First-principles data

TiCo4Ge3 in I4/mmm, tetragonal, -2.4% biaxial strain in the (001) plane | PBEsol+DMFT | largest long-lived d-shell local moment in the paramagnetic state 0.307 μB | largest instantaneous d-electron local moment 1.579 μB | quasiparticle mass enhancement 1/Z 1.564